Computed values

Formula & Space group & Case & Theory & Remark & Maximum drift velocity of electrons at 600 K [10⁷ cm/s] & Field at which electrons reach 90% of their maximum velocity at 600 K [kV/cm] & Fall of the electrons' velocity between the field of its maximum and twice that field at 600 K [%] & Drift velocity of electrons at 100 kV/cm and 600 K [10⁷ cm/s] & Mean energy of electrons at 100 kV/cm and 600 K [eV] & Mean velocity of electrons over their first 50 nm at 100 kV/cm and 600 K [10⁷ cm/s] \\
\hline
trigonal CaCd$_{2}$P$_{2}$ & P-3m1 & bands: hse06, direction: fastest, kelvin: 600, field: 100, length: 50, height: 0.9 & ensemble Monte Carlo (on r2SCAN's valleys corrected by HSE06, with an input set by hand) & with an input chosen by hand & 1.057 & 44 & 15 & 1.00 & 0.365 & 1.35 \\
tetragonal ordered GaSb$_{0.5}$P$_{0.5}$ & I-42d & bands: hse06, direction: fastest, kelvin: 600, field: 100, length: 50 & ensemble Monte Carlo (on r2SCAN's valleys corrected by HSE06) & - & 0.53 & 34 & 5 & 0.52 & 0.290 & 0.68 \\